r2SCAN+rVV10 predicts that rock-salt CaSe in Fm-3m has a minimum Ca–Se interatomic distance of 2.95 Å.
DFT-r2SCAN predicts that PbFCl-type LaOCl has a minimum La–O interatomic distance of 2.39 Å and a minimum La–Cl interatomic distance of 3.18 Å.